Calculated properties

According to r2SCAN, Sr3Sn4 [Cmcm] has an absorptive part ε2 of the interband dielectric function averaged from 800 to 2500 nm of 19.

At the r2SCAN+rVV10 level, Ni5GeSe2 [I4/mmm] shows a magnetic moment per atom of 0.0 μB per atom.

At the r2SCAN level, tetragonal La₂IrPt₃Si₄ [P4̄m2] shows an interband ε2 at 0.5 eV of 39, an interband ε2 at 0.75 eV of 27, an interband ε2 at 1 eV of 24, an interband ε2 at 1.25 eV of 21, an interband ε2 at 1.5 eV of 17 and an interband ε2 at 2 eV of 15.

At the r2SCAN level, Pd9PtSn2 [P4/mmm] shows an atomic volume of 16 Å³ per atom.

According to r2SCAN, hexagonal Zr₅Si₃Bi [P6₃/mcm] has a CIELAB lightness L* of 76, a redness (a*) of 5, a b* (CIELAB color) of 2 and a colour coordinate C* (CIELAB) of 6.

According to r2SCAN, orthorhombic AgInF₅ [Immm] has a maximum spin moment within an atomic sphere of 0.56 μB.

At the r2SCAN level, BaMg2IrIn [P4/mmm] shows an interband ε2 at 0.5 eV of 7.2, an interband ε2 at 0.75 eV of 7.4, an interband ε2 at 1 eV of 6.5, an interband ε2 at 1.25 eV of 7.1, an interband ε2 at 1.5 eV of 6.8 and an interband ε2 at 2 eV of 11.

At the r2SCAN level, orthorhombic La₂Al₂GeS₈ [Cmc2₁] shows a Pugh ratio (K/G) of 2.04, a speed of longitudinal sound waves of 4.88 km s⁻¹, a shear-wave speed cs of 2.66 km s⁻¹, a vm of 2.96 km s⁻¹, a Debye temperature of 311 K and a κph,min of 0.70 W/m-K.

At the r2SCAN+rVV10 shifted to the HSE06 gap level, PbHgNpCl6 [P-31c] shows a long-wavelength index of refraction of 2.00, a high-frequency dielectric constant ε∞ of 3.98, a real part of the complex refractive index at 589 nm of 1.86, a static electronic birefringence of 0.037, a birefringence at a wavelength of 589 nm of 0.072 and an E_onset (direct absorption, α = 1/μm) of 1.45 eV.

At the r2SCAN+rVV10 level, orthorhombic K₈As₂Po [Immm] shows an atomic volume of 36 Å³ per atom.

At the r2SCAN level, 119Sn Mössbauer spectroscopy of tetragonal La₅Cu₂Sn [I4/mcm] shows a tin isomer shift referenced to SnO₂ or CaSnO₃ of 1.82 mm/s, an electric quadrupole splitting at the tin nucleus of 0.60 mm/s, a tin electric field gradient (Vzz) of -7.19 ×10²¹ V/m² and a Sn quadrupolar asymmetry parameter ηQ of 0.00.

According to r2SCAN+U, monoclinic Bi₆CoO₈(SO₄)₂ [C2] has a C11 of 70.9 GPa, a C12 of 27.3 GPa, a C13 of 44.1 GPa, a C22 of 89.6 GPa, a C23 of 28.4 GPa and a C33 of 115 GPa.

According to r2SCAN, La2Pa2O7 [Fd-3m] has an E_form of -3.8 eV per atom.

According to r2SCAN, La6MgSi2 [Immm] has an E_form of -0.4 eV per atom.

At the r2SCAN level, rhombohedral Rh₃In₂Sn₂ [R3̄m] shows a bulk resistivity times mean free path along the axis where the product is largest of 38.2 ×10⁻¹⁶ Ω m².

At the r2SCAN+rVV10 level, tetragonal La₅PtTe₄ [I4/mmm] shows a La–Pt nearest-neighbor distance of 2.79 Å and a La–Te nearest-neighbor distance of 3.23 Å.

According to r2SCAN, monoclinic CaGe(PO₄)₂ [C2/c] has a C44 of 85.6 GPa, a C55 of 50.5 GPa, a C66 of 61.5 GPa, a C15 of 7.5 GPa, a C25 of -1.2 GPa and a C35 of -3.3 GPa.

Measurements on TiS2 (P-3m1) find a band gap of 0.2 eV (approximate, degenerate semiconductor). According to HSE06, rhombohedral TiS₂ (titanium disulfide) [R3̄m] has a calculated electronic band gap of 0.7 eV.

According to r2SCAN+rVV10, TaVS4 [P2/m] has a magnetic moment per atom of 0.0 μB per atom.

At the r2SCAN level, Cs2Cd3F8 [C2/m] shows an effective mass of electrons along the crystallographic b axis of 0.53 m0, an electron mass 2° off the c-axis of 0.54 m0 and an electron mass in a direction 2° away from the perpendicular to the b–c plane of 0.69 m0.

At the r2SCAN+rVV10 level, monoclinic LaPdScTe₃ [P2₁/m] shows a bulk resistivity times mean free path along the axis where the product is largest of 713 ×10⁻¹⁶ Ω m².

At the r2SCAN+rVV10 level, cubic Fr₂NaEuBr₆ [Fm3̄m] shows a conduction-band density-of-states effective mass of 6.5 m0, a CB effective density of states at 300 K of 4.2e+20 cm⁻³, an energy difference from the first conduction band to the next with the same spin of 4.16 eV, a hole effective mass mh* of 3.0 m0, a hole DOS mass mdh of 7.8 m0 and an effective density of states at the valence band edge at 300 K of 5.5e+20 cm⁻³.

At the r2SCAN+rVV10 level, C10H10Cl4N4Zn [C2/c] shows an electron band mass of 2.00 m0.

At the r2SCAN level, rhombohedral CaLa₂Rh₉ [R3̄m] shows a mean atoms-in-molecules (AIM) charge on Ca of 1.42 e, a mean atoms-in-molecules (AIM) charge on La of 1.42 e and a mean atoms-in-molecules (AIM) charge on Rh of -0.47 e.